DFT results

DFT-r2SCAN predicts that Hf1 Sc2 Zn6 (#191) has a sizes of spin moments (with spin-orbit coupling, Hf) of 0.21 μB and a net spin moment (with spin-orbit coupling) of 0.52 μB per formula unit. DFT-r2SCAN gives Cu2 F9 Rb3 Tl1 (#164) a sizes of spin moments (with spin-orbit coupling, Cu) of 0.70 μB. DFT-r2SCAN gives VCo2Pt3 (Cmmm) a sizes of spin moments (with spin-orbit coupling, V) of 1.43 μB, a sizes of spin moments (with spin-orbit coupling, Pt) of 0.20 μB and a net spin moment (with spin-orbit coupling) of 2.91 μB per formula unit. DFT-r2SCAN gives ZnCm2TiO6 (#14) a sizes of spin moments (with spin-orbit coupling, Cm) of 6.19 μB. DFT-r2SCAN predicts that Ni4 Pd4 Pt1 (#139) has a sizes of spin moments (with spin-orbit coupling, Ni) of 0.98 μB, a sizes of spin moments (with spin-orbit coupling, Pd) of 0.29 μB, a sizes of spin moments (with spin-orbit coupling, Pt) of 0.38 μB and a net spin moment (with spin-orbit coupling) of 5.09 μB per formula unit. r2SCAN+rVV10 predicts that Ag1 Fe2 Ga1 Te4 (#121) has a sizes of spin moments (with spin-orbit coupling, Fe) of 3.26 μB. DFT-r2SCAN predicts that Mn3 Na4 S8 U1 (#166) has a sizes of spin moments (with spin-orbit coupling, Mn) of 4.19 μB and a sizes of spin moments (with spin-orbit coupling, U) of 0.88 μB. DFT-r2SCAN predicts that Au1 Pd2 V1 (#63) has a sizes of spin moments (with spin-orbit coupling, V) of 2.04 μB. r2SCAN+U predicts that elpasolite Cs2NaUCl6 has a sizes of spin moments (with spin-orbit coupling, U) of 2.60 μB and a net spin moment (with spin-orbit coupling) of 2.90 μB per formula unit. DFT-r2SCAN gives Ag1 O6 Te1 Ti1 (#15) a sizes of spin moments (with spin-orbit coupling, Ag) of 0.47 μB. DFT-r2SCAN gives K3PdPu2O9 (P-3m1) a sizes of spin moments (with spin-orbit coupling, Pd) of 0.37 μB, a sizes of spin moments (with spin-orbit coupling, Pu) of 2.06 μB and a net spin moment (with spin-orbit coupling) of 4.67 μB per formula unit. r2SCAN+U predicts that ferric tellurite (#62) has a sizes of spin moments (with spin-orbit coupling, Fe) of 3.92 μB. DFT-r2SCAN predicts that Hf2 Mn1 Sb5 Zr8 (#97) has a sizes of spin moments (with spin-orbit coupling, Mn) of 3.63 μB. DFT-r2SCAN gives Ag4 Hf1 Y1 (#123) a sizes of spin moments (with spin-orbit coupling, Hf) of 0.17 μB. DFT-r2SCAN gives Eu1 K2 O15 Ta5 (#55) a sizes of spin moments (with spin-orbit coupling, Eu) of 6.07 μB and a net spin moment (with spin-orbit coupling) of 5.98 μB per formula unit. DFT-r2SCAN predicts that Np1 O5 Pb2 (#71) has a sizes of spin moments (with spin-orbit coupling, Np) of 0.96 μB. DFT-r2SCAN gives LaFeSn (P4/nmm) a sizes of spin moments (with spin-orbit coupling, Fe) of 2.83 μB. r2SCAN+U gives Ac1 Cs2 O7 Pu2 (#139) a sizes of spin moments (with spin-orbit coupling, Pu) of 2.91 μB and a net spin moment (with spin-orbit coupling) of 6.71 μB per formula unit. r2SCAN+rVV10 gives Ca1 Cl8 Li2 Pu1 (#2) a sizes of spin moments (with spin-orbit coupling, Pu) of 3.66 μB and a net spin moment (with spin-orbit coupling) of 3.85 μB per formula unit. r2SCAN+U predicts that MnNpO4 (Cmmm) has a sizes of spin moments (with spin-orbit coupling, Mn) of 4.01 μB, a sizes of spin moments (with spin-orbit coupling, Np) of 1.15 μB and a net spin moment (with spin-orbit coupling) of 5.92 μB per formula unit. DFT-r2SCAN gives At1 Gd3 S8 Si2 (#15) a sizes of spin moments (with spin-orbit coupling, Gd) of 6.97 μB. r2SCAN+rVV10 predicts that At2 Cl1 V1 (#63) has a sizes of spin moments (with spin-orbit coupling, V) of 1.96 μB and a net spin moment (with spin-orbit coupling) of 2.16 μB per formula unit. r2SCAN+U predicts that Fe3 O24 P6 Sb2 V1 (#1) has a sizes of spin moments (with spin-orbit coupling, V) of 1.54 μB and a net spin moment (with spin-orbit coupling) of 3.00 μB per formula unit. r2SCAN+U gives Na2CaPuO4 (P2/m) a sizes of spin moments (with spin-orbit coupling, Pu) of 3.37 μB.